amorphous In-Zn-O with In:Zn = 2:1, O atom (neighbours Zn at 2.07 Å (which has 4 O), Zn at 2.07 Å (4 O), In at 2.10 Å (5 O), In at 2.11 Å (6 O)), sample 2, generated by quenching, no defect introduced, smeared by 1 eV, energy axis anchored to the peak position measured for ZnO by LAK with a full core hole on r²SCAN geometries (remark: not checked against measurements; a learned potential made the glass) → O K-edge σ_abs at peak 1 of 5 0.74 Mb, absolute height of the 2nd of 5 peaks in the oxygen K-edge absorption spectrum 0.67 Mb, O K-edge XANES peak cross-section (peak 3 of 5) 0.69 Mb, oxygen K-edge X-ray absorption cross section at peak 4 of 5 0.70 Mb, oxygen K-edge X-ray absorption cross section at peak 5 of 5 0.47 Mb